PBEsol on HSE06 geometries gives the O_i-Si_Zr complex in monoclinic ZrO2 (P2_1/c, No. 14) (charge -1, spin 1/2, about C1 symmetry, nucleus: Zr with 8 O at 2.07 to 2.40 Å, 2.26 Å from the atom with the most spin) (remark: this charge is never the stable one; the isotropic part lacks core polarization) a b(⁹¹Zr) (axial hf coupling, A∥ = a + 2b) of 0.31 MHz. RPBE//rev-vdW-DF2 gives the reaction (CH3)3CNH2* → CH3C(CH2)(CH3)NH2* + H* on Mo(110) precovered with 2.3 acac per nm² (1.75 nm² cell, acac: acetylacetonate) (remark: the layer has a lower arrangement that the search missed; the clean surface's cell may differ in width) a ΔΔE_TS (covered − clean, each vs. gas phase) of 1.26 eV. RPBE//rev-vdW-DF2 predicts that the reaction Rh(EtCp)(cod)* → Rh(EtCp)* + cod* on Rh(211) precovered with 11.2 H per nm² (1.78 nm² cell, cod: 1,5-cyclooctadiene) (remark: the barrier may be too high, as the path starts above the reactants' lowest state; a lower path, on which other bonds change too, may exist; DFT didn't follow the whole path) has an apparent activation energy relative to the gas-phase reactant of 3.00 eV. G0W0@ωB97X-D3(BJ)//ωB97X-D3(BJ) predicts that gaseous Cu(O2CH)2 (name: bis(formato)copper) (remark: not checked against measurements) has a binding energy of occupied level 7, counted from the highest, with levels of like energy grouped of 12.5 eV, a binding energy of occupied level 8, counted from the highest, with levels of like energy grouped of 12.5 eV, a binding energy of occupied level 9, counted from the highest, with levels of like energy grouped of 12.6 eV, a binding energy of occupied level 10, counted from the highest, with levels of like energy grouped of 13.0 eV, a binding energy of occupied level 11, counted from the highest, with levels of like energy grouped of 13.0 eV and a binding energy of occupied level 12, counted from the highest, with levels of like energy grouped of 13.7 eV.